transition-state theory on optB88-vdW//r²SCAN+rVV10 predicts that the reaction O-H* + MoCl5 → O-MoCl4* + HCl on amorphous Ta2O5 with 4.7 OH/nm² (1.27 nm² supercell, gas pressure 10 Pa) (remark: r2SCAN+rVV10 missed its lab check on sticking probabilities; a higher saddle may lie on the way; one patch of a glass that a learned potential made; other bonds change too; the slab has a lower form; with estimated vibrations) has a lg(k_rev/s⁻¹), T = 250 °C of 11.8 and a log10 of the reactive sticking coefficient at 250 °C of 0.0.

HSE06 gives N on C's site next to a vacancy of C in 3C-SiC (F-43m) (3C polytype, charge 0, spin 1/2, about Cs symmetry, nucleus: C with 4 Si at 1.87 to 2.02 Å, 3.43 Å from the atom with the most spin, mean of 2 alike) an isotropic ¹³C hyperfine coupling constant of 41.4 MHz, a ¹³C anisotropic hyperfine parameter b (A∥ = a + 2b) of 4.75 MHz, a spin-up minus spin-down electron count in the atom's Voronoi cell of 0.050 electrons, a site-projected net spin of s character (PAW sphere) of 0.006 electrons and an atomic p spin population ρp (PAW sphere) of 0.026 electrons.

B3LYP-D4/C-PCM gives the aqueous Sn(OH)3-OSn(OH)3 + HF reaction (Sn–O cleavage, SnO2 cluster model) (4 added explicit waters, c(etchant) = 1 mol/L, via initial addition of the new group to the metal) (remark: this method missed its lab check; the metal has fewer neighbors than in many solids, so may react far more easily than its film; the metal may hold too few waters; ωB97M-V's barriers on metals are below measured ones; forms with a further bridge, which can be much lower, were left out) a ΔG at 25 °C from the lower to the upper of the two points defining the ωB97M-V barrier of 57.8 kJ/mol.

PBE0-D3(BJ) gives gaseous Si(nPr)(OMe)3 a molecular dipole moment of 0.99 D, an E(HOMO) of -7.83 eV, a computed HOMO-LUMO energy gap of 7.65 eV, a vibrational zero-point energy of 585.2 kJ/mol, a S°_298 of 517 J/(mol K) and a strongest IR band position (harmonic) of 1147 cm⁻¹.

HSE06+rVV10 on r²SCAN+rVV10 geometries gives a single Mo adatom on suspended single-layer 1H-MoS2 in which one vertical S pair is replaced by O (remark: the same calculation in r2SCAN+rVV10 missed its lab check) an E_bind at the most favourable binding site, free-atom reference, positive when bound of 3.01 eV, a relative energy of the permeation transition state (reference: isolated atom) of 0.48 eV, an energy relative to an adatom on the pristine sheet at its deepest site of -1.80 eV and a ΔETS for passing through the sheet (ref. adatom on pristine sheet) of 1.69 eV.

r2SCAN predicts that an O atom (bonded to 2 Ga and 1 Zn; 2.48 Å from the defect) at interstitial H (charge -1; as a hydroxyl; nearest metals Ga at 2.3 Å, In at 2.4 Å, Ga at 2.4 Å, Ga at 2.6 Å and In at 3.0 Å) in amorphous InGaZnO4 (remark: such values missed their lab check; a learned potential made the glass; metals trap two of the electrons, and in HSE06 such forms are almost never as stable as charge +1; includes a lasting rearrangement of the glass; the sign means little, as η is near 1) has a NQCC C_Q for ¹⁷O of -4.03 MHz and a quadrupolar asymmetry parameter ηQ of 0.94.

r2SCAN gives P_Al in CsCl-type AlRu (remark: not checked against measurements) a one third of the trace of the isotropic elastic dipole tensor, Tr(P)/3 (positive if the defect expands the lattice) of -4.2 eV.

r²SCAN-D4//ωB97X-D3(BJ) gives gaseous PdH2 (name: palladium dihydride) (remark: not checked against measurements) a vertical photodetachment energy of the anion of 2.70 eV.